Simulation summary

FeNi2 (P-62m) by DFT (PBEsol) -> V/N 10.7 Å³/atom
Sc8Te5S3Se2 (P1) by DFT (PBEsol) -> V/N 22.9 Å³/atom